First-principles data

crystal; space group; case; method; surface formation energy [J m-2]
K2SnBr4; C2/m, No. 12; (001) slab, 15.7 Å thin film; r²SCAN; 0.15